Simulation summary

At the r2SCAN+D4 level, Cu2ZnIn2Se2S3 [Cm] (remark: doubtful: it includes the strain energy of another functional's geometry) shows a formation enthalpy of -0.68 eV/atom.
At the hybrid DFT (HSE06) level, the (110) face of Fe2Pd8Au [C2/m] (11.2 Å thick) (remark: doubtful: it includes the strain energy of another functional's geometry) shows a surface energy γ of 1.55 J m-2.
At the PET-OMAD-S (machine-learned potential) level, Zn substituting for Ga (site 2 of 2) in Ga3Al5P8 [Amm2] (1 in 6) shows an energy of substitution of 0.84 eV.
At the PET-OMAD-S (machine-learned potential) level, a neutral Re_i center in Hf9Re4O3 [P63/mmc] (32-atom supercell, referenced to the pure elements) shows an energy of formation of 0.89 eV.
At the hybrid DFT (HSE06) level, the (10-10) face of MgYRh [P-62m] (6.3 Å thick) (remark: doubtful: it includes the strain energy of another functional's geometry) shows a surface energy γ of 1.20 J m-2.
According to DFT-PBEsol, a neutral v_P center (4-fold site) in Y2Ni4CuP3 [P-4m2] (40-atom supercell, referenced to the pure elements) has an energy of formation of 3.87 eV.
According to DFT (r2SCAN), a neutral v_La center (site 1 of 3) in La5As4Bi [R-3m] (40-site supercell) has a N(E) within ~0.4 eV of EF of 0.440 states/eV per atom.
According to DFT (LDA), a neutral v_Co center (next to 4 Co, 4 Ir and 4 Ru) in TaRu3IrCo3 [P-4m2] (32-atom supercell, referenced to the pure elements) (remark: doubtful: it includes the strain energy of another functional's geometry) has an energy of formation of 2.52 eV.
At the hybrid DFT (HSE06) level, the (10-10) face of Zr3FeAl3Si2 [P-62m] (17.1 Å thick) (remark: doubtful: it includes the strain energy of another functional's geometry) shows a surface energy γ of 1.58 J m-2.
According to r2SCAN+SOC, a Na_Zr center in YZr2Zn9 [C2/m] (substituted fraction x = 1/6) (remark: doubtful: it includes the strain energy of another functional's geometry) has an energy of substitution of 1.27 eV.
At the DFT (r2SCAN) level, a neutral Pt_Bi center in Sc6PtBi2 [P31m] (27-site supercell) shows a mean outward displacement of first-shell atoms from the defect site of -0.202 angstrom and a largest host-atom relaxation distance of 0.409 angstrom.
At the r2SCAN+D3(BJ)-ATM level, a neutral Sc-on-Na antisite (site 2 of 2) in Na2LiScCl6 [R3] (40-atom cell, from the pure elements) (remark: doubtful: it includes the strain energy of another functional's geometry) shows an energy of formation of 1.17 eV.
At the PET-OMat-S (machine-learned potential) level, a neutral v_Co center in YTaCo4B4 [P4/mmm] (40-atom supercell, referenced to the pure elements) shows an energy of formation of 2.75 eV.
At the DFT (r2SCAN) level, Ir3Rh5Sn4 [Pm] shows an average distance from Rh to its 13 nearest neighbors of 2.876 angstrom and an average distance from Ir to its 13 nearest neighbors of 2.876 angstrom.
According to hybrid DFT (HSE06), Lu2ZrO5 [Cmcm] has a theoretical Eg (direct) of 5.939 eV.
At the hybrid DFT (HSE06) level, the (0001) face of Ni3Au2In2 [R-3m] (20.0 Å thick) (remark: doubtful: it includes the strain energy of another functional's geometry) shows a surface energy γ of 1.05 J m-2.
According to r2SCAN+D3(BJ), PtPd2Te3Se3 [R3] has a formation enthalpy of -0.36 eV/atom.
According to hybrid DFT (HSE06), Ta6AuSb [P-4m2] has a formation enthalpy of -0.12 eV/atom.
According to DFT-PBEsol, a neutral v_Ta center (11-fold site) in Ta5Al3 [Fmmm] (32-site supercell) has a N(E) within ~0.4 eV of EF of 0.564 states/eV per atom.
According to r2SCAN+D3(BJ)-ATM, a neutral B_i center in NbMo15 [Pm-3m] (Nb-rich limit, 32-atom supercell) has an energy of formation of 1.81 eV.
According to HSE06+D3(BJ), a Te_S center (site 2 of 8) in MoVSn2S8 [P3m1] (substituted fraction x = 1/32) has an energy of substitution of 1.41 eV.
According to TASK, a Pb_In center (site 2 of 2) in Zn3In2Se6 [R3] (substituted fraction x = 1/6) has a M_tot per cell of 1 Bohr magnetons and a max. atomic spin moment ms of 0.154 Bohr magnetons.
At the hybrid DFT (HSE06) level, Ge2HfTiO6 [R3m] shows a theoretical Eg (direct) of 3.720 eV and a directional harmonic mean hole mass ⟨1/mh*⟩⁻¹ of 1.613 m_e.
According to hybrid DFT (HSE06), Ta3Te4 [P63/m] (remark: doubtful: it includes the strain energy of another functional's geometry) has a formation enthalpy of -0.42 eV/atom.